Simulation summary

## F-covered monoclinic ZrO₂(1̄11), 18.0 F atoms/nm², ligand transfer F* + Si(CH3)3(NMe2) → NMe2* + SiF(CH3)3, which hands NMe2 to a top Zr atom (originally bonded to 5 F and 3 O), 1.33 nm² supercell
ωB97M-V//r2SCAN+rVV10 results
remark: not checked against measurements; the starting site has a lower form; the surface is metastable, as it has a lower form
reaction energy (from the separated reactants to the separated products, in the surface's lowest form found): -0.07 eV

## amorphous In-Zn-O with In:Zn = 1:1, O atom (neighbours Zn at 1.99 Å (which has 4 O), In at 2.10 Å (6 O), In at 2.23 Å (6 O), In at 2.28 Å (5 O)), no defects, quench #5, broadening = 1 eV, energy calibrated to expt. ZnO peak
LAK with a full core hole on r2SCAN geometries results
remark: such values missed their lab check; a learned potential made the glass
onset of the O K-edge absorption (where the cross-section reaches 0.25 Mb): 531.82 eV
centroid of the O K-edge absorption (over 528 to 548 eV): 538.18 eV
peak energy of the O K-edge absorption (1st of 2 peaks): 534.0 eV
peak energy of the O K-edge absorption (2nd of 2 peaks): 537.6 eV

## F on O's site in amorphous In-Ga-Zn oxide (In:Ga:Zn = 2:2:1), at an O site originally bonded to In at 2.05 Å, In at 2.13 Å, In at 2.16 Å, Fermi level at the conduction band minimum, against ½F2 and ½O2
DFT-r2SCAN results
remark: a learned potential made the glass; not checked against measurements; one site in one model; includes a lasting rearrangement of the glass
formation energy (charge -1): -0.19 eV

## cubic RhAl [Pm3̄m], Cd diffusing by the vacancy mechanism, replacing aluminum, with an aluminum-site vacancy as its partner
DFT-r2SCAN results
Bader charge of Cd (at the transition state): 0.46 e
magnetic moment of Cd (at the transition state): 0 μB
relaxation volume (at the transition state): 7.5 Å³
shortest Cd-Rh distance (at the transition state): 2.44 Å

## Y- and P-codoped o-Hf₀.₅Zr₀.₅O₂ (Pca2₁), Y at 3.12% and P at 3.12% of the cation sublattice, fully relaxed at zero stress, one Hf₁₅Zr₁₅YPO₆₄ special quasirandom structure, uniform switching path that exchanges the polar and spacer layers
HSE06 on r2SCAN+rVV10 geometries results
remark: the band's highest image may be no saddle; another path to the same state is lower
calculated band gap (at the transition state): 5.74 eV

## excess Ru atom in non-crystalline SrTiO₃, q = 0 e, averaged over the simulation cells
DFT-r2SCAN results
remark: a learned potential made the glass
Bader charge of Ru (at the start of migration): 0.46 e
net spin moment (at the start of migration): 0.0 μB
distance from Ru to its nearest atom (at the start of migration): 2.01 Å
strain energy of the glass (at the start of migration): 2.46 eV

## Ir(111) surface with a 1/4 ML (2×2) oxygen overlayer in fcc hollow sites, C atom (bonded to H, 2 C and Ir; one of 7 alike) of intact adsorbed (1,5-cyclooctadiene)(ethylcyclopentadienyl)iridium, adsorption density 0.98 nm⁻²
PBEsol ΔSCF on r2SCAN+rVV10 geometries results
remark: its lab check passed, but had no case like this; the hole is probably overscreened in this small cell; a charge-transfer final state, so the main line may lie higher
core-level C 1s binding energy (from the Fermi level, calibrated to one measured line): 284.66 eV

## single Ta atom adsorbed at an A-type, square-microfaceted step of Au(111)
r2SCAN+rVV10 results
remark: this method missed its lab check on barriers; the adatom is metastable, as it's lower once it enters or rearranges the surface; it may sink or react before it hops
hopping barrier on the upper terrace: 0.063 eV
hopping barrier along the step's foot: 0.615 eV

## c-BP, Ag-on-B substitution
G₀W₀@r2SCAN + r2SCAN relaxation energies results
remark: less sure for a partly filled d or f shell; not converged with the cell's size; not checked against measurements
transition level above valence band (+1/0): 0.71 eV
transition level above valence band (0/-1): 1.19 eV

## cubic Cu₃Pt [Pm3̄m], (1 0 0) surface plane, L1_2 ordered, 18.4 Å slab (1×1, relaxed), cut at an interlayer gap of 1.84 Å, Cu-Pt and Cu terminations, Cu-terminated face, Pt atom at depth 1.77 Å from the top atom
DFT-r2SCAN results
outward displacement from the bulk site: 0.02 Å
lateral displacement from the bulk site: 0.00 Å
Bader charge: -0.66 e
shortest Pt-Cu distance: 2.554 Å

## reaction Ni(acac)2(g) + CH3OH(g) → Ni(s) + 2 Hacac(g) + HCHO(g), Hacac: acetylacetone (enol), acac: acetylacetonate
rev-vdW-DF2 results
remark: this method missed its lab check, putting depositions too far uphill
electronic reaction energy: 0.61 eV
reaction free energy with each gas at 1 bar (200 °C): -0.41 eV
reaction free energy with each gas at 1 bar (300 °C): -0.58 eV
reaction free energy with each gas at 1 bar (400 °C): -0.76 eV

## threefold-coordinated Ge atom bonded to two Ge and one O, close to the GeO₂/Ge(001) interface, 0.9 Å into the Ge from interface 1, total charge 0, reaction: Ge• + NH3 → Ge-NH2 + H
LC-ωPBE results
remark: one path at one site in one model; the dangling bond's spin starts on another atom; the bonds that change differ from those named; the released atom ends up bonded, not free; not checked against measurements
energy of the initial state relative to the neutral dangling bond alone and NH3 in the gas: -0.53 eV
energy of the transition state relative to the neutral dangling bond alone and NH3 in the gas: 1.31 eV
energy of the final state relative to the neutral dangling bond alone and NH3 in the gas: 0.69 eV

## a 5-atom Zn cluster on Mo(110), with half a layer of O in threefold hollows (2×1), lowest form found, unreacted with the surface
r2SCAN+rVV10 results
remark: this method missed its lab check; a larger cell may hold a lower, longer shape; the flat form isn't level
binding energy per atom against isolated adatoms (positive if bound): 0.27 eV
energy per atom relative to the bulk metal: 0.33 eV
binding energy per atom against free atoms (positive if bound): 1.35 eV
energy to split into adsorbed clusters of 3 and 2 atoms: 0.10 eV

## As dangling bond (backed by one As, one Ga and one In) with added O near the interface of Al₂O₃ on As-terminated In₀.₅Ga₀.₅As(001), interface 1 (Al₂O₃ on the upper As-terminated In₀.₅Ga₀.₅As(001) face), 0.9 Å into the In₀.₅Ga₀.₅As
TASK results
remark: one site in one model; shallow levels aren't counted; a lower structure may be missing; the passivant also bonds to other atoms; the passivant doesn't stay bonded at the defect; the defect moves or rebonds away from this site
stable charge with the Fermi level at the VBM of In0.5Ga0.5As: -1 e
stable charge with the Fermi level at the CBM of In0.5Ga0.5As: -3 e

## F-covered monoclinic ZrO₂(1̄11), 18.0 F atoms/nm², reaction Zr(HCOO)3* + F* + HCOOH(g) → Zr(HCOO)4* + HF(g) at a top Zr atom (originally bonded to 6 F; already out on the surface, 6.4 Å from its lattice site), on a reconstructed surface, cell area 1.33 nm²
rev-vdW-DF2//r2SCAN+rVV10 results
remark: not checked against measurements; includes a rearrangement of the surface; the last uptake includes an O atom's return to its site; the surface has many rebuilt forms, and lower ones may exist; the surface is metastable, as it has a lower form
reaction energy of the ligand's uptake: -0.19 eV

## 2×1-reconstructed Si(100) slab with both atoms of every dimer singly H-terminated, Co atom (in C2HCoO2; bonded to H and 2 C, and to 3 Si of the surface) of the adsorbed product of the step Si-H* + CoCp(CO)2 → Si-Co(CO)2* + CpH, adsorption density 0.85 nm⁻²
HSE06 ΔSCF on r2SCAN+rVV10 geometries results
remark: its lab check passed, but had no case like this; its calibration, in a metal, may not carry over; the product may have lower forms; less sure for a transition metal in a compound
core-level Co 2p3/2 binding energy (from the vacuum level of the adsorbate-free surface, calibrated to one measured line): 784.08 eV

## amorphous Ga-Zn-O with Ga:Zn = 1:2, O atom (bonded to 2 Ga and 1 Zn; to 2 Ga and 2 Zn without the defect; 3.12 Å from the defect) at interstitial H (charge -1; as H on metal; nearest metals Ga at 1.5 Å, Ga at 2.6 Å, Zn at 2.9 Å, Zn at 3.0 Å and Ga at 3.1 Å)
DFT-r2SCAN results
remark: such values missed their lab check; a learned potential made the glass; usually not the lowest form at this charge; includes a lasting rearrangement of the glass
quadrupole coupling C_Q of ¹⁷O: 6.62 MHz
field-gradient asymmetry η: 0.39

## wurtzite AlN [P63mc], Ca on Al's site next to a vacancy of N, charge -1, spin 1/2, about C1 symmetry, nucleus: N with 4 Al at 1.87 to 1.93 Å, 4.84 Å from the atom with the most spin
r2SCAN on HSE06 geometries results
quadrupole coupling eQVzz/h of ¹⁴N: 0.19 MHz
net spin on the atom (in its Voronoi cell): 0.043 electrons

## cubic Y₂O₃ [Ia3̄], Al–N complex (Al_Y–N_O), charge 0, spin 1/2, on the Y site with 6 O at a mean 2.28 Å, about C1 symmetry, nucleus: Al with 3 O at 1.84 to 1.88 Å and 1 N at 1.95 Å, part of the defect, 1.95 Å from the atom with the most spin
PBEsol on HSE06 geometries results
quadrupole coupling eQVzz/h of ²⁷Al: -5.40 MHz
net spin on the atom (in its Voronoi cell): -0.005 electrons

## amorphous In-Ga-Zn oxide (In:Ga:Zn = 2:1:1), O atom (bonded to 1 In and 2 Ga; to 1 In, 2 Ga and 1 Zn without the defect; 2.08 Å from the defect) at an O vacancy (charge 0; the missing O was bonded to 2 In, 1 Ga and 1 Zn; nearest metals Ga at 2.2 Å, Zn at 2.2 Å, In at 2.3 Å, In at 2.6 Å and In at 3.0 Å)
LAK on r2SCAN geometries results
remark: such values missed their lab check; a learned potential made the glass; includes a lasting rearrangement of the glass
quadrupole coupling C_Q of ¹⁷O: 3.34 MHz

## the gas-phase protolysis TiI4 + CH3CH2OH → Ti(CH3CH2O)I3 + HI
PBE0-D3(BJ)//ωB97X-D3(BJ) results
remark: the same calculation in ωB97M-V missed its lab check on transition metals' reaction enthalpies
reaction enthalpy at 298 K: -27.1 kJ/mol

## pristine TiN (100) facet, Si atom (in Cl3Si; bonded to 3 Cl, and to Ti of the surface; one of 2 alike) of the adsorbed product of the step Si2Cl6 → SiCl3* + SiCl3* (SiCl3 = trichlorosilyl), adsorption density 0.86 nm⁻²
r2SCAN+rVV10 results
remark: the product may have lower forms
shortest bond length Si-Cl: 2.07 Å
longest bond length Si-Cl: 2.19 Å
bond length Si-Ti (to the surface): 2.61 Å
height above the adsorbate-free surface's top heavy atom: 2.4 Å

## nitrided SiO2 on the polar faces of 4H-SiC, O atom (bonded to 2 Si at 1.58 to 1.69 Å with an angle of 145°; 2.3 Å from the defect's centre; 0.9 Å into the amorphous SiO2 from the interface at the C face (000-1) of 4H-SiC) at interstitial H (charge -1; 0.2 Å into the amorphous SiO2 from the interface at the C face (000-1) of 4H-SiC) in a stack
PBEsol ΔSCF on HSE06 geometries results
remark: atoms' shifts narrowly missed their lab check; one small model of the interface; atoms move off their sites
core-level O 1s binding-energy shift (relative to the mean line inside the amorphous SiO2 without the defect): -1.75 eV
initial-state part of the O 1s shift (relative to the mean line inside the amorphous SiO2 without the defect): -1.18 eV
final-state (screening) part of the O 1s shift (relative to the mean line inside the amorphous SiO2 without the defect): -0.57 eV

## theta-Al2O3 [C2/m], Mg on Al's site, charge +1, spin 1, on the Al site with 6 O at a mean 1.93 Å, about Cs symmetry, nucleus: O with 3 Al at 1.77 to 1.87 Å, 2.62 Å from the atom with the most spin, mean of 2 alike
PBEsol on HSE06 geometries results
isotropic ¹⁷O hyperfine coupling a: -3.77 MHz
axial ¹⁷O hyperfine coupling b (A∥ = a + 2b): -6.11 MHz
quadrupole coupling eQVzz/h of ¹⁷O: 2.93 MHz
net spin on the atom (in its Voronoi cell): 0.077 electrons